[r2SCAN meta-GGA] Mg2Hg2S3Se (P3m1): effective mass of electrons = 0.12 m₀
[MS-PBEl] CsRbAg2Te2 (P-3m1): V/N = 37 Å³/atom
[r²SCAN+D3(BJ)-ATM] Sn6SiO8 (F-43m), +2.25% shear, axes [110] and [001] (remark: doubtful: the cells may differ in a second way, such as a distortion that only some of them made, so their differences needn't come from the stated change): isotropically averaged refractive index n(λ → ∞) = 2.221
[r2SCAN meta-GGA] B2 RhGa: mass density = 10.58 g/cm^3, mean NN distance = 2.601 Å, a-axis lattice constant = 3.003 Å, mean distance d_avg of the 8 nearest atoms from the Rh site = 2.601 Å [observed: a = 3.006 Å (B2)]
[GW (G₀W₀@r²SCAN)] Zn2ScGa3O8 (R-3m), on the lattice of Zn2AlGa3O8: calculated band-gap energy = 5.2 eV
[SCAN] TaZrC2 (P-6): E_f = -0.1 eV per atom
[TPSSh] KLiCdS2 (P3m1): calculated band-gap energy = 2.5 eV
[PET-OMat-S (machine-learned potential)] Pb4CdSTe4 (R3m): V/N = 32 Å³/atom